face-centered cubic Ba(111) surface (3.6 Å film) was studied in LDA, where its electron work function equals 2.50 eV. Measurements on Ba (Im-3m) find a work function of 2.49 eV (average of many determinations).
Cr1 O4 Ti1(100) surface (Cmmm, #65) (12.7 Å film) was studied in optB88-vdW, where its electron work function equals 6.44 eV.
Within PBE, a slab cut parallel to the (10-10) plane of N1 Zr1 (about 8 Å thick) is found to have an electron work function of 3.93 eV.
In1 Sn1(10-10) surface (P63/mmc, #194) (15.9 Å film) was studied in r2SCAN, where its electron work function equals 4.19 eV.